First-principles data

PBEsol predicts that B diffusion along the Σ3(112)[1-10] symmetric tilt GB in bcc Mo (remark: the same calculation in r2SCAN missed its lab check) has a segregation energy from the Mo lattice interior, most stable bulk site as reference (negative = stable segregation) of -1.29 eV.